Calculated properties

compound, symmetry, theory, calculated bandgap [eV]
Ca8Bi3SbO2, Amm2, hybrid DFT (HSE06), 1.52